tetragonal zirconium silicate (I4₁/amd, tetragonal), copper on the zirconium site (Cu_Zr) by DFT (r2SCAN) (remark: this charge state isn't settled) -> distance from the Cu atom to its nearest neighbour, O (charge 0) 2.02 Å, displacement of the Cu atom from the lattice site (charge 0) 0.39 Å